Within DFT-PBEsol, the band of the symmetric Mo-Cl stretch of Cl bonded to Mo (mixed with the skeletal bend at Mo bonded to two Cl and three O; torsion of OH bonded to Si; one mode per cell) at the reacting site after the step O-MoOCl3* + H2O → O-MoOCl2(OH)* + HCl (earlier: MoOCl4 binds at O-H and loses Cl as HCl) on OH-terminated α-cristobalite SiO$_{2}$(101) with 4.9 single Si-OH groups per nm² (slab model with a cell area of 1.6 nm²) (remark: the product may have lower forms) is found to have a d$_{avg}$ of the bonds involved in the stretching mode of 2.366 Å.